DFT results

According to DFT-PBE, a (11-20) slab of trigonal ZnCdSe2 (P3m1) (t_film = 6.3 Å) has an average nearest-neighbor distance ⟨dNN⟩ of 2.484 Å, a film thickness (nucleus to nucleus) of 4.675 Å and a closest atom–atom distance of 2.404 Å.
According to DFT-PBEsol, a (110) slab of rock-salt sodium bromide (Fm-3m) (t_film = 16.7 Å) has an average nearest-neighbor distance ⟨dNN⟩ of 2.911 Å, a film thickness (nucleus to nucleus) of 14.78 Å and a closest atom–atom distance of 2.844 Å.
According to DFT (r2SCAN), a (001) slab of monoclinic hafnium titanate (C2/m) (t_film = 6.5 Å) has an average nearest-neighbor distance ⟨dNN⟩ of 1.893 Å, a film thickness (nucleus to nucleus) of 4.777 Å and a closest atom–atom distance of 1.791 Å.
At the DFT (r2SCAN) level, a (100) slab of monoclinic WNbGe2Si2 (C2/m) (t_film = 16.3 Å) shows an average nearest-neighbor distance ⟨dNN⟩ of 2.612 Å, a film thickness (nucleus to nucleus) of 14.93 Å and a closest atom–atom distance of 2.486 Å.
At the DFT-PBEsol level, a (10-10) slab of hexagonal MgLi5 (P-62m) (t_film = 9.1 Å) shows an average nearest-neighbor distance ⟨dNN⟩ of 2.994 Å, a film thickness (nucleus to nucleus) of 8.053 Å and a closest atom–atom distance of 2.978 Å.
At the DFT-PBE level, the (001) surface of Cu (Fm-3m) (9.1 Å film) shows an average nearest-neighbor distance ⟨dNN⟩ of 2.538 Å, a film thickness (nucleus to nucleus) of 7.183 Å and a closest atom–atom distance of 2.530 Å.
According to DFT-PBEsol, a thin (11-20)-oriented layer of ZnMgSe2 (~8 Å thick ({110} of the parent cubic lattice), outermost Se replaced by O) has an average nearest-neighbor distance ⟨dNN⟩ of 2.179 Å, a thickness d from the bottommost to the topmost atom of 6.048 Å and a first-neighbor distance from a substitutional site to the film's host atoms of 1.912 Å.
At the DFT-PBE level, a thin (11-20)-oriented layer of AlSc2 (approximately 7 Å thick, with Zr on the outermost Sc sites) shows an average nearest-neighbor distance ⟨dNN⟩ of 2.901 Å, a thickness d from the bottommost to the topmost atom of 4.924 Å and a first-neighbor distance from a substitutional site to the film's host atoms of 2.830 Å.
According to DFT (r2SCAN), a (11-20) slab of trigonal AlGaAs2 (P3m1) (t_film = 4.0 Å) has an average nearest-neighbor distance ⟨dNN⟩ of 2.387 Å, a film thickness (nucleus to nucleus) of 2.426 Å and a closest atom–atom distance of 2.382 Å.
According to DFT-PBEsol, a (11-20) slab of rhombohedral GeSi5C2 (R3m) (t_film = 6.5 Å) has an average nearest-neighbor distance ⟨dNN⟩ of 2.063 Å, a film thickness (nucleus to nucleus) of 6.656 Å and a closest atom–atom distance of 1.806 Å.
According to DFT-PBEsol, a (0001) slab of ilmenite magnesium metastannate (t_film = 9.4 Å) has an average nearest-neighbor distance ⟨dNN⟩ of 1.993 Å, a film thickness (nucleus to nucleus) of 7.562 Å and a closest atom–atom distance of 1.900 Å.
At the DFT (r2SCAN) level, a (110) slab of antifluorite dilithium selenide (t_film = 8.5 Å) shows an average nearest-neighbor distance ⟨dNN⟩ of 2.523 Å, a film thickness (nucleus to nucleus) of 6.263 Å and a closest atom–atom distance of 2.499 Å.